Calculated properties

gaseous Ta(NtBu)Br2, name: dibromo(tert-butylimido)tantalum; G0W0@ωB97X-D3(BJ)//ωB97X-D3(BJ) (remark: not checked against measurements); binding energy of occupied level 1 (counted from the highest, with levels of like energy grouped) 8.1 eV; binding energy of occupied level 2 (counted from the highest, with levels of like energy grouped) 9.5 eV; binding energy of occupied level 3 (counted from the highest, with levels of like energy grouped) 10.0 eV; binding energy of occupied level 4 (counted from the highest, with levels of like energy grouped) 11.1 eV; binding energy of occupied level 5 (counted from the highest, with levels of like energy grouped) 11.3 eV; binding energy of occupied level 6 (counted from the highest, with levels of like energy grouped) 12.1 eV
reconstructed hydroxylated tetragonal SrTiO₃(001) with SrO termination, μ2-OH bridging two Sr plus lattice OH, after substitution of 5.0 OH/nm² by F, 1.21 nm² supercell; r2SCAN+rVV10; mean Bader charge before the modification (surface Sr bonded to 1 F of the added atoms) 1.63 e; mean Bader charge after the modification (surface Sr bonded to 1 F of the added atoms) 1.65 e; mean length of the intact back bonds to O before the modification (surface Sr bonded to 1 F of the added atoms) 2.613 Å; mean length of the intact back bonds to O after the modification (surface Sr bonded to 1 F of the added atoms) 2.636 Å
Re on W's site in amorphous W36Si14N50, mean over sites; PBEsol on r2SCAN geometries (remark: not checked against measurements; a learned potential made the glass; the electronic state varies in some hops; sites were chosen for an easy hop of the host's atom); barrier to hop into a neighbouring W vacancy 1.50 eV
amorphous In-Ga oxide (In:Ga = 2:1), O atom (neighbours In at 2.06 Å (which has 6 O), In at 2.09 Å (5 O), In at 2.12 Å (6 O), In at 2.36 Å (6 O)), defect-free, quenched sample 4; LAK ΔSCF on r2SCAN geometries (remark: not checked against measurements; a learned potential made the glass); core-level O 1s binding-energy shift (relative to its element's mean in the defect-free film) -0.12 eV
a-SiO₂ surface at a coverage of 4.1 OH/nm², band of the O-H stretch of OH bonded to Si (2 modes per cell) at the reacting site before the step O-H* + SiMe3(OMe) → O-SiMe2(OMe)* + CH4, 1.5 nm² surface cell; GGA-PBEsol (remark: not checked against measurements; one small patch, and a learned potential made the glass); infrared intensity (per cell, field normal to the surface) 120 km/mol
wurtzite AlN (P63mc), Sb on N's site, charge -1, spin 1/2, about Cs symmetry, nucleus: Al with 3 N at 1.92 to 1.93 Å, 1 Sb at 2.41 Å and 2 Al at 2.61 to 2.63 Å, with the most spin; DD-PBE0 on HSE06 geometries (remark: the isotropic part lacks core polarization); isotropic ²⁷Al hyperfine coupling a 322 MHz; axial ²⁷Al hyperfine coupling b (A∥ = a + 2b) 29.8 MHz
m-zirconium(IV) oxide, chromium incorporated on the zirconium sublattice (Cr(Zr)), charge -1, spin 3/2, about C1 symmetry, nucleus: Cr with 6 O at 1.93 to 2.23 Å, part of the defect and with the most spin; DD-PBE0 on HSE06 geometries (remark: not checked against measurements); quadrupole coupling eQVzz/h of ⁵³Cr 6.37 MHz
dangling bond on an N atom bonded to two Si, near the Si₃N₄–Si(001) interface, 1.6 Å into the amorphous Si3N4 from interface 2, total charge -1, reaction: N-H → bare N + H in a nearby bond; HSE (remark: one path at one site in one model; the bonds that change differ from those named; the products have a lower arrangement; not checked against measurements); reverse barrier 0.30 eV